## ordered Ge0.25Si0.75 (space group P-4m2), substitutional barium impurity at the germanium site (Ba_Ge), atomically ordered alloy
r2SCAN results
nearest-neighbour Ba–Si distance, charge state 0: 3.04 angstrom
Ba off-site displacement, q = 0: 1.10 angstrom
nearest-neighbour Ba–Si distance, charge state -1: 3.10 angstrom
Ba off-site displacement, q = -1: 1.08 angstrom